Calculated properties

* monoclinic HfO2 (P21/c), S on O's site next to interstitial Cu, charge 0, spin 1/2, on the O site with 3 Hf at a mean 2.08 Å, about C1 symmetry, nucleus: O with 4 Hf at 2.14 to 2.28 Å, 3.01 Å from the atom with the most spin: HSE06 (remark: this charge is never the stable one) smallest-magnitude principal value of the ¹⁷O hyperfine tensor -7.26 MHz, ¹⁷O HFC principal value A_ii (second largest in magnitude) -7.45 MHz, largest-magnitude principal value of the ¹⁷O hyperfine tensor -29.1 MHz, core correction A_1c to the ¹⁷O Fermi-contact hyperfine coupling 5.39 MHz
* α-Al2O3 (R-3c), Ag on Al's site, charge +1, spin 1/2, about C1 symmetry, nucleus: O with 3 Al at 1.91 to 2.06 Å and 1 Ag at 2.00 Å, 2.0 Å from the atom with the most spin: HSE06 smallest-magnitude principal value of the ¹⁷O hyperfine tensor -5.53 MHz, ¹⁷O HFC principal value A_ii (second largest in magnitude) -5.59 MHz, largest-magnitude principal value of the ¹⁷O hyperfine tensor -26.6 MHz, core correction A_1c to the ¹⁷O Fermi-contact hyperfine coupling 5.27 MHz
* tetragonal rutile SnO2, Ta atom occupying a Sn lattice site complexed with a Zn atom occupying a Sn lattice site, charge +1, spin 1, about C1 symmetry, nucleus: O with 2 Sn at 2.15 to 2.16 Å and 1 Zn at 2.31 Å, with the most spin: HSE06 smallest-magnitude principal value of the ¹⁷O hyperfine tensor 41.8 MHz, ¹⁷O HFC principal value A_ii (second largest in magnitude) 42.3 MHz, largest-magnitude principal value of the ¹⁷O hyperfine tensor -160 MHz, core correction A_1c to the ¹⁷O Fermi-contact hyperfine coupling 58.0 MHz
* quartz (SiO2) (P3221, trigonal), C atom occupying a Si lattice site complexed with a S atom occupying an O lattice site, charge -1, spin 1/2, about C1 symmetry, nucleus: O with 1 C at 1.36 Å and 1 Si at 1.62 Å, 1.36 Å from the atom with the most spin: HSE06 (remark: a lower, rearranged state exists) smallest-magnitude principal value of the ¹⁷O hyperfine tensor 6.07 MHz, ¹⁷O HFC principal value A_ii (second largest in magnitude) 6.90 MHz, largest-magnitude principal value of the ¹⁷O hyperfine tensor -48.6 MHz, core correction A_1c to the ¹⁷O Fermi-contact hyperfine coupling 13.6 MHz
* monoclinic ZrO2 (P21/c), Nb on Zr's site next to interstitial H, charge +1, spin 1/2, about C1 symmetry, nucleus: O with 1 Nb at 2.08 Å and 3 Zr at 2.17 to 2.27 Å, 2.08 Å from the atom with the most spin: HSE06 smallest-magnitude principal value of the ¹⁷O hyperfine tensor 5.18 MHz, ¹⁷O HFC principal value A_ii (second largest in magnitude) 6.77 MHz, largest-magnitude principal value of the ¹⁷O hyperfine tensor -13.9 MHz, core correction A_1c to the ¹⁷O Fermi-contact hyperfine coupling 3.59 MHz
* rutile TiO2, Hg atom occupying a Ti lattice site, charge -1, spin 1/2, about Ci symmetry, nucleus: O with 3 Ti at 1.95 to 1.96 Å, 4.55 Å from the atom with the most spin, mean of 2 alike: HSE06 (remark: this charge is never the stable one) smallest-magnitude principal value of the ¹⁷O hyperfine tensor -1.73 MHz, ¹⁷O HFC principal value A_ii (second largest in magnitude) -1.81 MHz, largest-magnitude principal value of the ¹⁷O hyperfine tensor -4.40 MHz, core correction A_1c to the ¹⁷O Fermi-contact hyperfine coupling 0.50 MHz
* zircon (ZrSiO4), oxygen–silicon divacancy, charge -1, spin 1/2, about C1 symmetry, nucleus: O with 1 Si at 1.62 Å and 2 Zr at 2.27 to 2.28 Å, 2.23 Å from the atom with the most spin: HSE06 (remark: this charge is never the stable one) smallest-magnitude principal value of the ¹⁷O hyperfine tensor -61.3 MHz, ¹⁷O HFC principal value A_ii (second largest in magnitude) -61.5 MHz, largest-magnitude principal value of the ¹⁷O hyperfine tensor -102 MHz, core correction A_1c to the ¹⁷O Fermi-contact hyperfine coupling 9.90 MHz
* HfSiO4 (I41/amd, tetragonal), Sc atom occupying a Hf lattice site, charge 0, spin 1/2, about C1 symmetry, nucleus: O with 1 Si at 1.65 Å and 2 Hf at 2.18 to 2.27 Å, 2.45 Å from the atom with the most spin: HSE06 (remark: a lower, rearranged state exists) smallest-magnitude principal value of the ¹⁷O hyperfine tensor 1.75 MHz, ¹⁷O HFC principal value A_ii (second largest in magnitude) 2.63 MHz, largest-magnitude principal value of the ¹⁷O hyperfine tensor -98.7 MHz, core correction A_1c to the ¹⁷O Fermi-contact hyperfine coupling 28.2 MHz
* antiferrodistortive SrTiO3, Au atom occupying a Ti lattice site, charge -2, spin 1/2, about C1 symmetry, nucleus: O with 1 Ti at 1.75 Å, 1 Au at 2.31 Å and 3 Sr at 2.45 to 3.08 Å, 2.31 Å from the atom with the most spin: HSE06 (remark: this charge is never the stable one; some of the distortion may be the host's own) smallest-magnitude principal value of the ¹⁷O hyperfine tensor 7.07 MHz, ¹⁷O HFC principal value A_ii (second largest in magnitude) 7.94 MHz, largest-magnitude principal value of the ¹⁷O hyperfine tensor 8.13 MHz, core correction A_1c to the ¹⁷O Fermi-contact hyperfine coupling -0.07 MHz
* c-BN, O atom occupying a N lattice site complexed with a H interstitial defect, charge +1, spin 1/2, about C3v symmetry, nucleus: O with 1 H at 1.14 Å and 3 B at 1.58 Å, part of the defect, 1.14 Å from the atom with the most spin: HSE06 (remark: this charge is never the stable one) smallest-magnitude principal value of the ¹⁷O hyperfine tensor -138 MHz, ¹⁷O HFC principal value A_ii (second largest in magnitude) -138 MHz, largest-magnitude principal value of the ¹⁷O hyperfine tensor -266 MHz, core correction A_1c to the ¹⁷O Fermi-contact hyperfine coupling 34.4 MHz
* beta-Ga2O3 (C2/m, monoclinic), C atom occupying an O lattice site complexed with a Ge atom occupying a Ga lattice site, charge 0, spin 1/2, on the Ga site with 4 O at a mean 1.84 Å and the O site with 3 Ga at a mean 1.87 Å, about C1 symmetry, nucleus: O with 3 Ga at 1.85 to 1.94 Å, 2.75 Å from the atom with the most spin: HSE06 smallest-magnitude principal value of the ¹⁷O hyperfine tensor -21.1 MHz, ¹⁷O HFC principal value A_ii (second largest in magnitude) -21.2 MHz, largest-magnitude principal value of the ¹⁷O hyperfine tensor -43.8 MHz, core correction A_1c to the ¹⁷O Fermi-contact hyperfine coupling 5.90 MHz
* wurtzite ZnO (P63mc), Ag on Zn's site next to Si on Zn's site, charge +2, spin 1/2, about C1 symmetry, nucleus: O with 3 Zn at 1.93 to 2.02 Å and 1 Ag at 2.09 Å, 2.09 Å from the atom with the most spin: HSE06 smallest-magnitude principal value of the ¹⁷O hyperfine tensor 3.52 MHz, ¹⁷O HFC principal value A_ii (second largest in magnitude) 3.94 MHz, largest-magnitude principal value of the ¹⁷O hyperfine tensor -56.9 MHz, core correction A_1c to the ¹⁷O Fermi-contact hyperfine coupling 17.1 MHz
* cubic Y2O3 (Ia-3), Si on Y's site, charge +2, spin 1/2, on the Y site with 6 O at a mean 2.28 Å, about C1 symmetry, nucleus: O with 1 Si at 1.68 Å and 3 Y at 2.53 to 2.79 Å, 2.92 Å from the atom with the most spin: HSE06 smallest-magnitude principal value of the ¹⁷O hyperfine tensor 2.23 MHz, ¹⁷O HFC principal value A_ii (second largest in magnitude) 2.34 MHz, largest-magnitude principal value of the ¹⁷O hyperfine tensor -12.8 MHz, core correction A_1c to the ¹⁷O Fermi-contact hyperfine coupling 4.02 MHz
* Si2N2O (Cmc21, orthorhombic), F atom occupying an O lattice site complexed with O on the N site, charge +1, spin 1/2, about C1 symmetry, nucleus: O with 3 Si at 1.72 to 1.86 Å, part of the defect, 1.86 Å from the atom with the most spin: HSE06 (remark: this charge is never the stable one) smallest-magnitude principal value of the ¹⁷O hyperfine tensor -150 MHz, ¹⁷O HFC principal value A_ii (second largest in magnitude) -151 MHz, largest-magnitude principal value of the ¹⁷O hyperfine tensor -191 MHz, core correction A_1c to the ¹⁷O Fermi-contact hyperfine coupling 8.13 MHz
* ordered Hf0.5Zr0.5O2 (Pc, monoclinic), F atom occupying an O lattice site complexed with an Y atom occupying a Hf lattice site, polar orthorhombic phase, Hf and Zr in alternate (001) planes, charge -1, spin 1/2, on the O site with 1 Hf and 2 Zr at a mean 2.11 Å, about C1 symmetry, nucleus: O with 2 Zr at 2.14 to 2.17 Å and 2 Hf at 2.14 to 2.19 Å, 2.17 Å from the atom with the most spin: HSE06 (remark: this charge is never the stable one) smallest-magnitude principal value of the ¹⁷O hyperfine tensor 3.42 MHz, ¹⁷O HFC principal value A_ii (second largest in magnitude) 4.87 MHz, largest-magnitude principal value of the ¹⁷O hyperfine tensor -16.5 MHz, core correction A_1c to the ¹⁷O Fermi-contact hyperfine coupling 3.92 MHz
* hexagonal La2O3 (P-3m1), N on O's site next to Zr on La's site, charge +1, spin 1/2, on the O site with 6 La at a mean 2.73 Å, about C1 symmetry, nucleus: O with 1 Zr at 2.13 Å and 3 La at 2.46 to 2.58 Å, 2.65 Å from the atom with the most spin: HSE06 (remark: this charge is never the stable one) smallest-magnitude principal value of the ¹⁷O hyperfine tensor -8.38 MHz, ¹⁷O HFC principal value A_ii (second largest in magnitude) -8.51 MHz, largest-magnitude principal value of the ¹⁷O hyperfine tensor -45.2 MHz, core correction A_1c to the ¹⁷O Fermi-contact hyperfine coupling 10.3 MHz
* zinc blende GaP (F-43m, cubic), O atom occupying a P lattice site complexed with a Ga vacancy defect, charge 0, spin 1, about C3v symmetry, nucleus: O with 3 Ga at 1.99 Å, part of the defect, 4.25 Å from the atom with the most spin: HSE06 smallest-magnitude principal value of the ¹⁷O hyperfine tensor 0.84 MHz, ¹⁷O HFC principal value A_ii (second largest in magnitude) 0.84 MHz, largest-magnitude principal value of the ¹⁷O hyperfine tensor 0.87 MHz, core correction A_1c to the ¹⁷O Fermi-contact hyperfine coupling 0.13 MHz